AgAl$_{2}$Zn (No. 160) was studied in DFT (r2SCAN), where its reflectance (λ = 450 nm) equals 82 %, its reflectance (λ = 550 nm) equals 81 %, its reflectance (λ = 633 nm) equals 82 % and its reflectance (λ = 650 nm) equals 82 %.

Y2Pt3AuAl4 (P-4m2) was studied in DFT (r2SCAN), where its Y-4d N(E$_{F}$) per eV per Y atom equals 0.94, its Pt-5d N(E$_{F}$) per eV per Pt atom equals 0.28, its Au-5d N(E$_{F}$) per eV per Au atom equals 0.13 and its Al-3p N(E$_{F}$) per eV per Al atom equals 0.49.

AuPd$_{4}$Sb$_{3}$Sr$_{2}$ (No. 115) was studied in DFT (r2SCAN), where its L* (CIELAB colour) equals 75, its a* value equals 6, its CIELAB b* (+ yellow, − blue) equals 7 and its CIELAB chroma C* equals 9.

Within DFT (r2SCAN), AlMgPd$_{5}$ (No. 123) is found to have an average QTAIM charge of Mg of 1.61 e, an average QTAIM charge of Pd of -0.72 e and an average QTAIM charge of Al of 1.99 e.

RbK2In3Br6 (C2/m) was studied in r²SCAN with spin–orbit coupling, where its energy separation of the spin-split valence bands equals 0.00 meV, its valence-band linear Rashba/Dresselhaus spin-splitting coefficient equals 0.00 eV Å, its conduction-band spin splitting equals 0.00 meV and its spin-splitting strength α in the conduction band equals 0.00 eV Å.

lanthanum orthoantimonate (No. 14) was studied in r²SCAN with spin–orbit coupling, where its energy separation of the spin-split valence bands equals 0.00 meV, its valence-band linear Rashba/Dresselhaus spin-splitting coefficient equals 0.00 eV Å, its conduction-band spin splitting equals 0.00 meV and its spin-splitting strength α in the conduction band equals 0.00 eV Å.

Within r²SCAN+rVV10, C$_{6}$H$_{20}$FeN$_{14}$O$_{8}$ (No. 2) is found to have an elastic constant C$_{45}$ of 0.9 GPa, an elastic constant C$_{46}$ of -0.7 GPa and an elastic constant C$_{56}$ of 0.7 GPa.

InPd$_{3}$Pt$_{4}$ (No. 139) was studied in DFT (r2SCAN), where its volume-normalized absorption cross section of a small nanosphere in water (400–700 nm) equals 14 μm²/μm³ and its volume-normalized absorption cross section of a small nanosphere in water (700–1350 nm) equals 3.0 μm²/μm³.

Within DFT (r2SCAN), Y6P5Se (C2/m) is found to have a shear modulus μ of 64.2 GPa, a Young's modulus E of 156 GPa, a Poisson's ratio (μ) of 0.21, a density ρ of 4.60 g/cc, an inverse volume compressibility of 90.0 GPa and a universal anisotropy factor A$_{U}$ of 0.41.

vanadyl phosphate (No. 14) was studied in r²SCAN with spin–orbit coupling, where its energy separation of the spin-split valence bands equals 0.00 meV, its valence-band linear Rashba/Dresselhaus spin-splitting coefficient equals 0.00 eV Å, its conduction-band spin splitting equals 0.00 meV and its spin-splitting strength α in the conduction band equals 0.00 eV Å.

Within DFT (r2SCAN), Ga$_{4}$Pt$_{2}$ScSr (No. 38) is found to have a shear modulus μ of 38.6 GPa, a Young's modulus E of 101 GPa, a Poisson's ratio (μ) of 0.31, a density ρ of 8.93 g/cc, an inverse volume compressibility of 84.6 GPa and a universal anisotropy factor A$_{U}$ of 1.2.

As measured, Nb2O5 (U3O8 type) has a band gap of 3.3 eV. R-niobium(V) oxide was studied in GW (G₀W₀@r²SCAN), where its computed E$_{gap}$ equals 4.09 eV.